Calculated properties

Calculations on Ge2Bi2S5 (Cm) with DFT-LDA (remark: doubtful: it includes the strain energy of another functional's geometry) yield a formation energy of -0.35 eV/atom.

In the lab, CrN (Fm-3m) shows a formation enthalpy of -123.1 kJ/mol (298 K). Calculations on CrN (P63mc) with SevenNet-l3i5 (machine-learned potential) yield a formation energy of -0.58 eV/atom.